Computed values

[MACE-MPA-0 (machine-learned potential)] rock-salt titanium carbide, +2.25% [110]/[001] shear strain (remark: without LO-TO splitting): highest zone-center phonon frequency = 461 cm-1
[DFT-PBE] B3 zinc oxide, (001) in-plane biaxial strain of +2.4%: energy relative to the unstrained cell = 4.187 meV/atom, mean in-plane stress, positive in tension = 2.237 GPa
[DFT (LDA)] Ba2NCl (space group R-3m) (remark: without LO-TO splitting): highest zone-center phonon frequency = 372 cm-1
[PET-OMat-S (machine-learned potential)] TiSiC2 (space group P-4m2), (110) in-plane biaxial strain of +1%: energy relative to the unstrained cell = 1.493 meV/atom, mean in-plane stress, positive in tension = 1.831 GPa